ScNi2 (space group Fd-3m), +1% biaxial strain in the (001) plane
functional: PET-OMAD-S (machine-learned potential)
E_strained − E_unstrained: 1.708 meV per atom
average in-plane stress (tensile positive): 2.043 GPa

Ge1 Ni4 Si3 (space group #6), -1.5% biaxial strain parallel to (010)
functional: PET-OMat-S (machine-learned potential)
E_strained − E_unstrained: 1.267 meV per atom
average in-plane stress (tensile positive): -1.029 GPa

rhombohedral graphite (C) (space group R-3m), +0.75% biaxial strain in the (0001) plane
functional: rev-vdW-DF2
E_strained − E_unstrained: 3.647 meV per atom
average in-plane stress (tensile positive): 8.982 GPa

MgZn5O6 (space group Cm), -2.25% biaxial strain in the (001) plane
functional: MACE-MPA-0+D3(BJ) (machine-learned potential)
E_strained − E_unstrained: 6.465 meV per atom
average in-plane stress (tensile positive): -3.838 GPa

HfZrTiGeO8 (space group I-4), +3% biaxial strain in the (001) plane, other dimensions held
functional: DFT (PBE)
E_strained − E_unstrained: 29.81 meV per atom
average in-plane stress (tensile positive): 14.30 GPa

sodium tantalum oxide NaTa3O8 (space group #59), +2.4% [010] uniaxial strain, lateral dimensions fixed
functional: SevenNet-0+D3(BJ) (machine-learned potential)
E_strained − E_unstrained: 3.364 meV per atom
uniaxial stress (tension positive): 3.085 GPa

Ga1 In1 Se1 Te1 (space group #156), [11-20]–[1-100] shear strain: +3.6%
functional: PET-OMat-S+D3(BJ) (machine-learned potential)
E_strained − E_unstrained: 2.636 meV per atom
shear component of the stress tensor: 0.798 GPa

GeSi2N4 (space group Pm), +2% biaxial strain in the (001) plane
functional: PET-OMat-S (machine-learned potential)
E_strained − E_unstrained: 11.18 meV per atom
average in-plane stress (tensile positive): 7.751 GPa

Co-Pt-Cu compound Co5Pt2Cu (space group #156), +1.5% biaxial strain parallel to (0001)
functional: EAM (force field)
E_strained − E_unstrained: 4.697 meV per atom
average in-plane stress (tensile positive): 4.101 GPa

β-Si3N4, +1.6% biaxial strain parallel to (0001)
functional: PET-OMAD-S (machine-learned potential)
E_strained − E_unstrained: 8.720 meV per atom
average in-plane stress (tensile positive): 8.181 GPa

Nb-Mo-Al compound Nb3Mo3Al2 (space group #155), +1% biaxial strain parallel to (0001)
functional: PET-OMat-S (machine-learned potential)
E_strained − E_unstrained: 2.433 meV per atom
average in-plane stress (tensile positive): 2.323 GPa

Ge1 N8 Si2 Sn3 (space group #6), +1.6% biaxial strain parallel to (010)
functional: DFT (PBE)
E_strained − E_unstrained: 6.988 meV per atom
average in-plane stress (tensile positive): 5.086 GPa

Ti-W-Co compound TiWCo6 (space group #123), +2.25% biaxial strain parallel to (001)
functional: DFT (PBE)
remark: doubtful
E_strained − E_unstrained: 13.00 meV per atom

Ag-Cu-Al compound AgCu2Al3 (space group #42), -0.8% biaxial strain parallel to (001)
functional: PET-OMat-S (machine-learned potential)
E_strained − E_unstrained: 0.882 meV per atom
average in-plane stress (tensile positive): -1.187 GPa

CaCu5-type LaCo5 (space group P6/mmm), -1% biaxial strain in the (0001) plane
functional: SevenNet-l3i5 (machine-learned potential)
E_strained − E_unstrained: 1.471 meV per atom
average in-plane stress (tensile positive): -1.642 GPa

hafnium zirconium oxide HfZrO4 (space group #59), uniaxially strained by +1.6% along [100]
functional: DFT (PBEsol)
E_strained − E_unstrained: 1.968 meV per atom
uniaxial stress (tension positive): 3.775 GPa

tungsten titanium oxide WTi3O8 (space group #12), -1% biaxial strain parallel to (001)
functional: PET-OMat-S (machine-learned potential)
E_strained − E_unstrained: 1.918 meV per atom
average in-plane stress (tensile positive): -2.797 GPa

tungsten molybdenum selenide WMo3Se8 (space group #187), +1.5% biaxial strain parallel to (0001), zero out-of-plane strain
functional: DFT-LDA
E_strained − E_unstrained: 6.024 meV per atom
average in-plane stress (tensile positive): 3.458 GPa

C1 Ge1 Si3 (space group #160), +2.4% biaxial strain parallel to (0001)
functional: MACE-MPA-0 (machine-learned potential)
E_strained − E_unstrained: 9.159 meV per atom
average in-plane stress (tensile positive): 3.583 GPa

C1 Ge1 Pb2 (space group #115), [001]–[100] shear strain: +1.5%
functional: PET-OMat-S (machine-learned potential)
E_strained − E_unstrained: 0.493 meV per atom
shear component of the stress tensor: 0.354 GPa

C11b WSi2, -0.75% biaxial strain parallel to (100)
functional: PET-OMat-S (machine-learned potential)
E_strained − E_unstrained: 2.189 meV per atom
average in-plane stress (tensile positive): -3.451 GPa

strontium titanium manganese oxide Sr2TiMnO6 (space group #123), +2% [100] uniaxial strain, lateral dimensions fixed
functional: PET-OMat-S (machine-learned potential)
remark: not the ground state
E_strained − E_unstrained: 3.697 meV per atom
uniaxial stress (tension positive): 4.776 GPa

θ-Al2O3, -0.8% biaxial strain parallel to (001)
functional: CHGNet 0.3.0 (machine-learned potential)
E_strained − E_unstrained: 1.077 meV per atom
average in-plane stress (tensile positive): -2.207 GPa

S2 Se1 Te1 Zn4 (space group #25), -3% biaxial strain parallel to (010), zero out-of-plane strain
functional: Stillinger-Weber (force field)
E_strained − E_unstrained: 27.93 meV per atom
average in-plane stress (tensile positive): -7.071 GPa